1. elementary step SiHBr$_3$* + * → SiBr$_3$* + H* on tetragonal MoSi$_2$(112) with Si termination: r²SCAN+rVV10//rev-vdW-DF2 (remark: the same calculation in rev-vdW-DF2 missed its lab check) E$_{TS}$ − E$_{IS}$, with the adsorbed reactant as initial state 0.47 eV, transition-state energy relative to the gas-phase reactant -0.05 eV
2. H-transfer step from adsorbed CH$_3$CHCHCCH to the Mo(321) surface, CH$_3$CHCHCCH* → CH$_3$CCHCCH* + H*: RPBE//rev-vdW-DF2 E$_{TS}$ − E$_{IS}$, with the adsorbed reactant as initial state 0.51 eV, transition-state energy relative to the gas-phase reactant -2.53 eV
3. the reaction CH3C(CH2)OH* → CH3C(CH)OH* + H* on Ru(0001): RPBE//rev-vdW-DF2 E$_{TS}$ − E$_{IS}$, with the adsorbed reactant as initial state 0.28 eV, transition-state energy relative to the gas-phase reactant 0.01 eV
4. AlH(CH$_3$)F(ads) → AlHF(ads) + CH$_3$(ads) on Al$_3$Ta(110) with Al termination: r²SCAN+rVV10//rev-vdW-DF2 (remark: the same calculation in rev-vdW-DF2 missed its lab check) E$_{TS}$ − E$_{IS}$, with the adsorbed reactant as initial state 0.98 eV, transition-state energy relative to the gas-phase reactant -1.34 eV
5. Al(N(CH$_3$)$_2$)* → Al* + N(CH$_3$)$_2$* on Al-terminated RuAl(100): RPBE//rev-vdW-DF2 E$_{TS}$ − E$_{IS}$, with the adsorbed reactant as initial state 0.84 eV
6. the reaction Al(hfac)Cl* → AlCl* + hfac* on Al-terminated θ-CuAl2(001), hfac: hexafluoroacetylacetonate: rev-vdW-DF2 (remark: this method missed its lab check; DFT didn't follow the whole path) E$_{TS}$ − E$_{IS}$, with the adsorbed reactant as initial state 0.81 eV
7. reaction CH3NH* → CH3* + NH* on Si/Ti-terminated C54-TiSi2(131) (axes a < b < c): optB88-vdW//rev-vdW-DF2 (remark: the same calculation in rev-vdW-DF2 missed its lab check) E$_{TS}$ − E$_{IS}$, with the adsorbed reactant as initial state 1.25 eV
8. surface reaction Ta(CH$_3$)$_3$* → Ta(CH$_3$)$_2$* + CH$_3$* on the N termination of ε-phase TaN(10$\bar{1}$1): optB88-vdW//rev-vdW-DF2 (remark: the same calculation in rev-vdW-DF2 missed its lab check) E$_{TS}$ − E$_{IS}$, with the adsorbed reactant as initial state 0.25 eV
9. surface reaction IrI* → Ir* + I* on the Al/Ir-terminated IrAl(110) surface: optB88-vdW//rev-vdW-DF2 (remark: the same calculation in rev-vdW-DF2 missed its lab check) E$_{TS}$ − E$_{IS}$, with the adsorbed reactant as initial state 0.36 eV
10. reaction Co(Me-amd)2* → Co(CH3NC(CH3)NCH2)(Me-amd)* + H* on Co/Si-terminated CoSi(100) precovered with 6.4 Cl per nm², 1.56 nm² cell, Me-amd: N,N'-dimethylacetamidinate: optB88-vdW//rev-vdW-DF2 (remark: the same calculation in rev-vdW-DF2 missed its lab check on clean surfaces' barriers) E$_{TS}$ − E$_{IS}$, with the adsorbed reactant as initial state 1.26 eV, transition-state energy relative to the gas-phase reactant -1.38 eV
11. CH$_3$N(C)CH$_2$C(CH)O(ads) → CH$_3$N(C)CH$_2$CO(ads) + CH(ads) on Ni(111): optB88-vdW//rev-vdW-DF2 (remark: the same calculation in rev-vdW-DF2 missed its lab check) E$_{TS}$ − E$_{IS}$, with the adsorbed reactant as initial state 0.70 eV
12. the reaction Ti(N(CH3)2)2(C2H5)Cl* → Ti(N(CH3)2)2(C2H4)Cl* + H* on Al-terminated Al3Ti(110): RPBE//rev-vdW-DF2 (remark: further bonds break past the saddle) E$_{TS}$ − E$_{IS}$, with the adsorbed reactant as initial state 0.53 eV
13. MoO(OH)N* decomposition to MoO$_2$N* + H* over Mo/N-terminated β-Mo$_2$N(001): rev-vdW-DF2 (remark: this method missed its lab check) E$_{TS}$ − E$_{IS}$, with the adsorbed reactant as initial state 1.14 eV
14. the reaction CH2* → CH* + H* on Al/Ni-terminated NiAl(110): rev-vdW-DF2 (remark: this method missed its lab check) E$_{TS}$ − E$_{IS}$, with the adsorbed reactant as initial state 0.29 eV
15. the reaction NH3* → NH2* + H* on Al/Sc-terminated Al3Sc(111): r²SCAN+rVV10//rev-vdW-DF2 (remark: the same calculation in rev-vdW-DF2 missed its lab check) E$_{TS}$ − E$_{IS}$, with the adsorbed reactant as initial state 1.26 eV, transition-state energy relative to the gas-phase reactant 0.14 eV
16. the reaction CHOH* → COH* + H* on Pt(111): r²SCAN+rVV10//rev-vdW-DF2 (remark: the same calculation in rev-vdW-DF2 missed its lab check) E$_{TS}$ − E$_{IS}$, with the adsorbed reactant as initial state 0.40 eV
17. SiClCH3* dissociation to SiCH3* + Cl* at the (111) surface of iridium: rev-vdW-DF2 (remark: this method missed its lab check) E$_{TS}$ − E$_{IS}$, with the adsorbed reactant as initial state 0.14 eV
18. formation of Al(N(CH$_3$)$_3$)* and H* from AlH(N(CH$_3$)$_3$)* on the (111) face of rhodium: optB88-vdW//rev-vdW-DF2 (remark: the same calculation in rev-vdW-DF2 missed its lab check) E$_{TS}$ − E$_{IS}$, with the adsorbed reactant as initial state 0.06 eV
19. SiI$_3$OC(CH$_3$)(CHC(CH$_3$)(O))_ad → SiI$_2$OC(CH$_3$)(CHC(CH$_3$)(O))_ad + I_ad on RuSi(110) (CsCl prototype, Ru/Si termination): optB88-vdW//rev-vdW-DF2 (remark: the same calculation in rev-vdW-DF2 missed its lab check; a lower, chelated state may have been missed; it probably has a faster way to split) E$_{TS}$ − E$_{IS}$, with the adsorbed reactant as initial state 0.20 eV
20. decomposition CH$_3$CH(CH$_3$)O* → CH$_3$CHCH$_3$* + O* over Al-terminated γ-TiAl(110): RPBE//rev-vdW-DF2 E$_{TS}$ − E$_{IS}$, with the adsorbed reactant as initial state 1.09 eV
21. the reaction SiClI3* → SiI3* + Cl* on Ni-terminated δ-Ni2Si(100) (axes b < a < c): r²SCAN+rVV10//rev-vdW-DF2 (remark: the same calculation in rev-vdW-DF2 missed its lab check; DFT didn't follow the whole path) E$_{TS}$ − E$_{IS}$, with the adsorbed reactant as initial state 0.12 eV, transition-state energy relative to the gas-phase reactant -1.95 eV
22. the reaction RhH(PF3)2* → Rh(PF3)2* + H* on Al/Rh-terminated RhAl(110): optB88-vdW//rev-vdW-DF2 (remark: the same calculation in rev-vdW-DF2 missed its lab check) E$_{TS}$ − E$_{IS}$, with the adsorbed reactant as initial state 0.08 eV
23. the reaction SiH3Cl* → SiH2Cl* + H* on Si-terminated NiSi2(111): r²SCAN+rVV10//rev-vdW-DF2 (remark: the same calculation in rev-vdW-DF2 missed its lab check) E$_{TS}$ − E$_{IS}$, with the adsorbed reactant as initial state 0.56 eV, transition-state energy relative to the gas-phase reactant 0.26 eV
24. dissociation of cyclo[C(CH$_2$)CHCHCHCH]* into cyclo[C(CH$_2$)CCHCHCH]* and H* on the Si-terminated PtSi(011) surface (axes b < a < c): rev-vdW-DF2 (remark: this method missed its lab check; only an estimate, as no saddle converged) E$_{TS}$ − E$_{IS}$, with the adsorbed reactant as initial state 1.58 eV, transition-state energy relative to the gas-phase reactant -1.23 eV
25. COOH* fragmentation step giving CO* + OH* on a NiSi(111) slab with an Ni/Si mixed termination: rev-vdW-DF2 (remark: this method missed its lab check) E$_{TS}$ − E$_{IS}$, with the adsorbed reactant as initial state 0.58 eV
26. elementary step SiI$_2$OH* + * → SiIOH* + I* on tetragonal WSi$_2$(112) with Si termination: optB88-vdW//rev-vdW-DF2 (remark: the same calculation in rev-vdW-DF2 missed its lab check; the saddle has no imaginary mode on a rigid slab) E$_{TS}$ − E$_{IS}$, with the adsorbed reactant as initial state 0.01 eV
27. the reaction CH3C(CH)OH* → CH3C(C)OH* + H* on Cu(111): r²SCAN+rVV10//rev-vdW-DF2 (remark: the same calculation in rev-vdW-DF2 missed its lab check) E$_{TS}$ − E$_{IS}$, with the adsorbed reactant as initial state 0.91 eV
28. elementary step cyclo[CH(SiH$_2$)CHCHCHCH]* → C5H5* + SiH$_2$* on TiSi(210) (Si termination, cell axes b < c < a): r²SCAN+rVV10//rev-vdW-DF2 (remark: the same calculation in rev-vdW-DF2 missed its lab check; the saddle is mainly another motion than the bond's breaking) E$_{TS}$ − E$_{IS}$, with the adsorbed reactant as initial state 0.63 eV
29. reaction cyclo[CH2CH2CH2CH2CH]* → cyclo[CH2CH2CH2CHCH]* + H* on Si-terminated ZrSi2(021) (axes c < a < b): r²SCAN+rVV10//rev-vdW-DF2 (remark: the same calculation in rev-vdW-DF2 missed its lab check) E$_{TS}$ − E$_{IS}$, with the adsorbed reactant as initial state 1.53 eV
30. surface reaction CH$_2$CHCH* → CHCHCH* + H* on the Si-terminated IrSi(011) surface (axes b < a < c): RPBE//rev-vdW-DF2 E$_{TS}$ − E$_{IS}$, with the adsorbed reactant as initial state 0.72 eV
31. the reaction AlH2I* → AlHI* + H* on Al/Co-terminated CoAl(110): RPBE//rev-vdW-DF2 E$_{TS}$ − E$_{IS}$, with the adsorbed reactant as initial state 0.00 eV, transition-state energy relative to the gas-phase reactant -2.98 eV
32. decomposition of adsorbed CNH to adsorbed NH and adsorbed atomic carbon on Co/Si-terminated CoSi$_2$(110): optB88-vdW//rev-vdW-DF2 (remark: the same calculation in rev-vdW-DF2 missed its lab check) E$_{TS}$ − E$_{IS}$, with the adsorbed reactant as initial state 1.03 eV